| Compound | Symmetry | Case | Method | Remark | Surface energy referenced to the bulk and molecular H2 [J m⁻²] |
|---|---|---|---|---|---|
| hexagonal-diamond Ge | P63/mmc | (0001) surface, 10.0 Å film, hydrogen-capped | rSCAN | doubtful: it includes the strain energy of another functional's geometry | 0.261 |
| zinc-blende SiGe | F-43m | (110) surface, 3.9 Å film, hydrogen-capped | GGA-PBE | - | 0.215 |
| wurtzite SiC (10-10) | - | 8.0 Å film with H-terminated surfaces | rSCAN | doubtful: it includes the strain energy of another functional's geometry | -0.041 |
| zinc-blende SnC (110) | #216 | 9.0 Å film with H-terminated surfaces | SevenNet-l3i5+D3(BJ) (machine-learned potential) | - | 0.077 |
| SnSi3 | P3m1 | (11-20) surface, 8.0 Å film, hydrogen-capped | LDA | doubtful: it includes the strain energy of another functional's geometry | 0.076 |
| cubic C (110) | #227 | 7.5 Å film with H-terminated surfaces | r²SCAN | - | -0.798 |
| orthorhombic SnSi2Ge3 (010) | #44 | 12.0 Å film with H-terminated surfaces | SevenNet-0 (machine-learned potential) | - | 0.063 |
| Si (001) | - | 20.5 Å film with H-terminated surfaces | LAK | doubtful: it includes the strain energy of another functional's geometry | 0.366 |
| rhombohedral ordered Sn0.5Ge0.5 (0001) | #166 | 14.4 Å film with H-terminated surfaces | LDA | - | 0.301 |
| trigonal ordered Si0.5Sn0.5 (11-20) | #156 | 6.4 Å film with H-terminated surfaces | GGA-PBEsol | doubtful: the reference from which the result counts may be unsound | 0.300 |
| trigonal ordered Si0.5Ge0.25Sn0.25 (11-20) | #156 | 8.1 Å film with H-terminated surfaces | PET-MAD-S 1.6 (machine-learned potential) | - | 0.270 |
| trigonal SnSi5 (11-20) | #156 | 4.0 Å film with H-terminated surfaces | MACE-MPA-0 (machine-learned potential) | - | 0.006 |
| monoclinic ordered Ge0.8Si0.2 (100) | #12 | 17.1 Å film with H-terminated surfaces | r²SCAN | doubtful: it includes the strain energy of another functional's geometry | 0.452 |
| monoclinic ordered Ge0.25Si0.75 (001) | #10 | 13.4 Å film with H-terminated surfaces | revPBE | doubtful | 0.243 |
| SnGe3 | R3m | (11-20) surface, 4.2 Å film, hydrogen-capped | LDA | doubtful: it includes the strain energy of another functional's geometry | 0.192 |
| trigonal SnSi2 (11-20) | #156 | 4.1 Å film with H-terminated surfaces | r2SCAN+D3(BJ) | doubtful: it includes the strain energy of another functional's geometry | 0.261 |
| trigonal ordered Ge0.75Si0.25 (11-20) | #156 | 9.9 Å film with H-terminated surfaces | PET-MAD-S 1.6 (machine-learned potential) | - | 0.381 |
| trigonal Si3GeSn2 (11-20) | #156 | 8.4 Å film with H-terminated surfaces | GGA-PBE | - | 0.150 |